Simulation summary

Crystal	Symmetry	Theory	Remark	Net magnetic moment [μB/atom]
Heusler ScPd2Sn	No. 225	PBE	-	0.00
Co17VO24	P-3m1	r²SCAN+U	the magnetic order is undecided	0.10
Mg3SbBr3	Pm-3m	r²SCAN+rVV10	-	0.00
Cr1 O6 Ru1 Sr2	No. 225	r²SCAN+U	-	0.00
double perovskite Cs2NaBiF6	-	HSEsol	-	0.00
HgReCl6	R3	HSE06	-	0.00
Cr1 Mo2 O6	No. 14	PBE	-	0.28
K1 Mn2 Se3	No. 12	r²SCAN+rVV10	-	0.00
Cs2 S5 Si2	No. 215	PBE	-	0.00
Ce2Ti2Sn2N	I4/mmm	PBE	-	0.39
Na2Ni(SeO4)2·2H2O	P-1	r²SCAN+U+rVV10	-	0.00
Co2 Fe1 Ge1 Mn2	No. 164	r2SCAN	-	1.33
PbAuO2Br	Cmcm	r²SCANh	-	0.00
CoO(OH)·H2O	No. 8	r²SCAN+rVV10	-	0.00
Li2 O5 Si1 Zr1	No. 129	r2SCAN	-	0.00
Au1 La1 Si1	No. 198	r2SCAN	-	0.00
Cl2 F4 K2 Mn1	No. 139	r²SCAN+U	the magnetic order is undecided	0.33
copper metagermanate	No. 10	r2SCAN	-	0.00
Dy2SiTe	I41/amd	r2SCAN	4f moments left out	0.00
tricalcium dibismuthide	No. 167	r²SCAN+rVV10	-	0.00
Co2 O5 Sr2	No. 26	HSE06	-	0.00
Cr3Ir3SiP2	Amm2	PBE	-	0.00
Mn2 Na3 O6 Sb1	No. 12	r2SCAN	-	0.00
Ba2 Eu1 O6 Sb1	No. 87	r²SCAN+rVV10	-	0.60